RPBE gives epitaxial Pt strained to the in-plane lattice of Fe(100) (remark: the same calculation in r2SCAN+rVV10 missed its lab check on wetting) a formation energy per atom of monolayer 1 relative to the unstrained bulk metal (negative = wetting) of -0.74 eV, an incremental formation energy per atom of layer 2 vs. unstrained bulk metal of 0.18 eV, an incremental formation energy per atom of layer 3 vs. unstrained bulk metal of 0.03 eV, a surface energy change Δγ at 1 ML, with the film metal referenced to its bulk of -1.46 J/m², a cohesive energy per atom of the first monolayer on the substrate, including film–substrate bonding, vs. free atoms (positive = bound) of 5.57 eV and a burial energy per atom of the first monolayer, below the substrate's top layer of 0.37 eV.
DFT (PBEsol) gives epitaxial Re strained to the in-plane lattice of Au(111) (remark: the same calculation in r2SCAN+rVV10 missed its lab check on wetting) a formation energy per atom of monolayer 1 relative to the unstrained bulk metal (negative = wetting) of 2.04 eV, an incremental formation energy per atom of layer 2 vs. unstrained bulk metal of -0.76 eV, an incremental formation energy per atom of layer 3 vs. unstrained bulk metal of 0.47 eV, a surface energy change Δγ at 1 ML, with the film metal referenced to its bulk of 4.52 J/m², a cohesive energy per atom of the first monolayer on the substrate, including film–substrate bonding, vs. free atoms (positive = bound) of 6.75 eV and a burial energy per atom of the first monolayer, below the substrate's top layer of -0.71 eV.
RPBE predicts that pseudomorphic Nb on Os(0001) (remark: the same calculation in r2SCAN+rVV10 missed its lab check on wetting) has a formation energy per atom of monolayer 1 relative to the unstrained bulk metal (negative = wetting) of -0.04 eV, an incremental formation energy per atom of layer 2 vs. unstrained bulk metal of 0.23 eV, an incremental formation energy per atom of layer 3 vs. unstrained bulk metal of 0.33 eV, a surface energy change Δγ at 1 ML, with the film metal referenced to its bulk of -0.10 J/m², a cohesive energy per atom of the first monolayer on the substrate, including film–substrate bonding, vs. free atoms (positive = bound) of 6.43 eV and a burial energy per atom of the first monolayer, below the substrate's top layer of 0.12 eV.
rev-vdW-DF2 gives epitaxial Zr strained to the in-plane lattice of W(100) (remark: the same calculation in r2SCAN+rVV10 missed its lab check on wetting) a formation energy per atom of monolayer 1 relative to the unstrained bulk metal (negative = wetting) of -1.59 eV, an incremental formation energy per atom of layer 2 vs. unstrained bulk metal of 0.16 eV, an incremental formation energy per atom of layer 3 vs. unstrained bulk metal of 0.01 eV, a surface energy change Δγ at 1 ML, with the film metal referenced to its bulk of -2.54 J/m², a cohesive energy per atom of the first monolayer on the substrate, including film–substrate bonding, vs. free atoms (positive = bound) of 7.95 eV and a burial energy per atom of the first monolayer, below the substrate's top layer of 2.16 eV.
rev-vdW-DF2 predicts that pseudomorphic Zr on Mo(100) (remark: the same calculation in r2SCAN+rVV10 missed its lab check on wetting) has a formation energy per atom of monolayer 1 relative to the unstrained bulk metal (negative = wetting) of -1.22 eV, an incremental formation energy per atom of layer 2 vs. unstrained bulk metal of 0.09 eV, an incremental formation energy per atom of layer 3 vs. unstrained bulk metal of 0.01 eV, a surface energy change Δγ at 1 ML, with the film metal referenced to its bulk of -1.97 J/m², a cohesive energy per atom of the first monolayer on the substrate, including film–substrate bonding, vs. free atoms (positive = bound) of 7.57 eV and a burial energy per atom of the first monolayer, below the substrate's top layer of 1.56 eV.
rev-vdW-DF2 gives pseudomorphic Zr on Mg(0001) (remark: the same calculation in r2SCAN+rVV10 missed its lab check on wetting) a formation energy per atom of monolayer 1 relative to the unstrained bulk metal (negative = wetting) of 0.79 eV, an incremental formation energy per atom of layer 2 vs. unstrained bulk metal of -0.14 eV, an incremental formation energy per atom of layer 3 vs. unstrained bulk metal of 0.01 eV, a surface energy change Δγ at 1 ML, with the film metal referenced to its bulk of 1.44 J/m², a cohesive energy per atom of the first monolayer on the substrate, including film–substrate bonding, vs. free atoms (positive = bound) of 5.56 eV and a burial energy per atom of the first monolayer, below the substrate's top layer of -0.47 eV.
r2SCAN+rVV10 gives pseudomorphic Pd on bare ZrN(100) (remark: this method missed its lab check on wetting; this method wrongly makes the bulk metal magnetic) a formation energy per atom of monolayer 1 relative to the unstrained bulk metal (negative = wetting) of 0.54 eV, an incremental formation energy per atom of layer 2 vs. unstrained bulk metal of -0.09 eV, an incremental formation energy per atom of layer 3 vs. unstrained bulk metal of 0.01 eV and a surface energy change Δγ at 1 ML, with the film metal referenced to its bulk of 0.82 J/m².
r2SCAN+rVV10 predicts that epitaxial Cu strained to the in-plane lattice of Pd(110) (remark: this method missed its lab check on wetting; the program warned about an electronic state; the slab's magnetism may be an artefact) has a formation energy per atom of monolayer 1 relative to the unstrained bulk metal (negative = wetting) of -0.23 eV, an incremental formation energy per atom of layer 2 vs. unstrained bulk metal of 0.21 eV, a surface energy change Δγ at 1 ML, with the film metal referenced to its bulk of -0.34 J/m², a cohesive energy per atom of the first monolayer on the substrate, including film–substrate bonding, vs. free atoms (positive = bound) of 4.36 eV and a burial energy per atom of the first monolayer, below the substrate's top layer of 0.10 eV.